First-principles data

Formula  Space group  Case  Functional  Remark  Diffusion coefficient ratio D(²H)/D(¹H) at 100 °C  Diffusion coefficient ratio D(²H)/D(¹H) at 400 °C  Diffusion coefficient ratio D(²H)/D(¹H) at 800 °C
Ta4N5  I4/m  H migration by the interstitial mechanism, no tunneling, direction unspecified  r2SCAN + harmonic transition-state theory  not checked against measurements  0.31  0.48  0.58